Simulation summary

According to scalar-relativistic CCSD(T), an isolated neutral N–Re atom pair (pair energy minus the sum of the isolated-atom energies, lowest state found) (remark: not checked against measurements; lacks spin-orbit coupling, which matters here) has an interaction energy at a separation of 1.4 Å of -2.426 eV and an interaction energy at a separation of 1.5 Å of -4.441 eV. At the scalar-relativistic r²SCAN level, an isolated neutral Mg–Al atom pair (pair energy minus the sum of the isolated-atom energies, lowest state found) (remark: not checked against measurements) shows an interaction energy at a separation of 1.4 Å of 12.17 eV, an interaction energy at a separation of 1.5 Å of 9.150 eV, an interaction energy at a separation of 1.6 Å of 6.811 eV, an interaction energy at a separation of 1.8 Å of 3.574 eV, an interaction energy at a separation of 2 Å of 1.719 eV and an interaction energy at a separation of 2.2 Å of 0.527 eV. At the scalar-relativistic LDA level, an isolated neutral Xe–Ba atom pair (pair energy minus the sum of the isolated-atom energies, lowest state found) (remark: not checked against measurements) shows an interaction energy at a separation of 3.75 Å of -0.009 eV, an interaction energy at a separation of 4 Å of -0.037 eV and an interaction energy at a separation of 4.4 Å of -0.056 eV. According to scalar-relativistic ωB97M-V, an isolated neutral Al–Sb atom pair (pair energy minus the sum of the isolated-atom energies, lowest state found) (remark: not checked against measurements) has an interaction energy at a separation of 0.6 Å of 736.2 eV, an interaction energy at a separation of 0.7 Å of 456.6 eV, an interaction energy at a separation of 0.8 Å of 280.4 eV, an interaction energy at a separation of 0.9 Å of 173.1 eV, an interaction energy at a separation of 1 Å of 109.6 eV and an interaction energy at a separation of 1.1 Å of 71.40 eV.